Calculated properties

Compound, Symmetry, System, Method, Remark, Workfunction [eV]
Ir1 P1 Sb1, "P21/c, monoclinic", "(001)-oriented surface, 5.8 Å thick layer", DFT (PBEsol), doubtful, 4.7
Cr1 Pt3, "P63/mmc, hexagonal", "(0001)-oriented surface, 6.7 Å thick layer", DFT (PBEsol), -, 5.4
Ag4 Au3, "Immm, orthorhombic", "(010)-oriented surface, 6.1 Å thick layer", r2SCAN meta-GGA, -, 4.6
Ca1 Ga1 Rh2 Si1, "P4/nmm, tetragonal", "(100)-oriented surface, 6.2 Å thick layer", HISS, -, 4.3
S1 Sc3 Se2, "Immm, orthorhombic", "(100)-oriented surface, 3.7 Å thick layer", r2SCAN+SOC, -, 3.2
Ti1 W4, "I4/m, tetragonal", "(110)-oriented surface, 19.9 Å thick layer", r2SCAN meta-GGA, -, 4.1
Ge2 V1, "I4/mmm, tetragonal", "(100)-oriented surface, 6.5 Å thick layer", HSE06 hybrid DFT, -, 4.6
Ga1 Ge1 La1 Zn2, "Imm2, orthorhombic", "(010)-oriented surface, 4.3 Å thick layer", r2SCAN+SOC, -, 4.3
Ir2 O6 Y1, "P-31m, trigonal", "(11-20)-oriented surface, 10.4 Å thick layer", DFT (PBEsol), not the ground state; doubtful, 5.5
Sc4Ru3Si, P4/mmm, "(110) surface, 11.4 Å film", r2SCAN meta-GGA, -, 4.1
Ag4 Zr1, -, "film, in (110) orientation,, around 14 Å thick, {210} surface in the parent cubic setting, substitutional Cu on the outermost Ag sites", HSE06 hybrid DFT, -, 4.7
hexagonal Ta2N, "P-31m, trigonal", "(11-20)-oriented surface, 7.9 Å thick layer", DFT (PBEsol), -, 3.9
Cu1 Pt3, "R-3m, rhombohedral", "(11-20)-oriented surface, 5.4 Å thick layer", optPBE-vdW, -, 5.5
Al1 Co1 Y2, "P4/mmm, tetragonal", "(110)-oriented surface, 9.6 Å thick layer", r2SCAN meta-GGA, -, 3.6
Cu1 Ta2 W1, "P4/mmm, tetragonal", "(110)-oriented surface, 9.2 Å thick layer", DFT (PBEsol), -, 4.9
Hf1 Ir1 Mo1 Zr1, "F-43m, cubic", "(110)-oriented surface, 9.2 Å thick layer", r2SCAN meta-GGA, -, 4.3